DFT results

At the RPBE//rev-vdW-DF2 level, CuI dissociation (CuI* → Cu* + I*) on Al-terminated θ-CuAl2(001) carrying 6.8 preadsorbed CH3 per square nanometre (simulation cell of 1.46 nm² in the surface plane) (remark: the surface itself rearranges; the layer rearranges into a higher form than its reference, and a lower one may exist; an adsorbed atom has sunk below the surface; no saddle, as the path falls straight to the products) shows an energy at the proposed path's maximum minus that of the non-interacting adsorbed products of 0.22 eV. According to optB88-vdW//rev-vdW-DF2, the reaction SiH3CH3* → SiH2CH3* + H* on Si-terminated PtSi(011) (axes b < a < c) precovered with 17.7 Pt per nm² (simulation cell of 1.58 nm² in the surface plane) (remark: the same calculation in rev-vdW-DF2 missed its lab check on clean surfaces' barriers; an adsorbed state may be short-lived; no saddle was found on the path) has an energy at the proposed path's maximum minus that of the non-interacting adsorbed products of 0.95 eV. According to rev-vdW-DF2, dissociation of adsorbed SiH3Cl into adsorbed SiH3 and adsorbed Cl on Ni-terminated δ-Ni2Si(100), axes ordered b < a < c, at a CO precoverage of 5.7 nm⁻² (simulation cell of 1.05 nm² in the surface plane) (remark: this method missed its lab check on clean surfaces' barriers; the layer rearranges into a higher form than its reference, and a lower one may exist; the barrier may be too high, as the path starts above the reactants' lowest state; no saddle was found on the path) has an energy at the proposed path's maximum minus that of the non-interacting adsorbed products of 0.84 eV. At the r²SCAN+rVV10//rev-vdW-DF2 level, O3(ads) → O2(ads) + O(ads) on MeCp-covered Ru(0001) (1.9 MeCp/nm²) (simulation cell of 1.59 nm² in the surface plane) (remark: the same calculation in rev-vdW-DF2 missed its lab check on clean surfaces' barriers; an adsorbed state may be short-lived; no saddle, as the path falls straight to the products; a reactant or product has no intact minimum) shows an energy at the proposed path's maximum minus that of the non-interacting adsorbed products of 2.89 eV. At the optB88-vdW//rev-vdW-DF2 level, the SiH2I2* → SiH2I* + I* elementary reaction on Si-terminated CoSi2 ((111) facet) with 3.4 ethylcyclopentadienyl groups per nm² preadsorbed (simulation cell of 1.49 nm² in the surface plane) (remark: the same calculation in rev-vdW-DF2 missed its lab check on clean surfaces' barriers; the layer rearranges into a higher form than its reference, and a lower one may exist; the layer has a lower arrangement that the search missed; a lower path may have been missed; no saddle, and the path may rise further) shows an energy at the proposed path's maximum minus that of the non-interacting adsorbed products of 3.01 eV. At the rev-vdW-DF2 level, SiH4* decomposition to SiH3* and H* on the (110) face of molybdenum carrying 2.3 acetylacetonate groups per square nanometer (1.75 nm² cell, acac: acetylacetonate) (remark: this method missed its lab check on clean surfaces' barriers; the layer has a lower arrangement that the search missed; no saddle, as the path falls straight to the products) shows an energy at the proposed path's maximum minus that of the non-interacting adsorbed products of 0.37 eV and a peak energy of the proposed reaction pathway with respect to the gaseous reactant of -2.21 eV.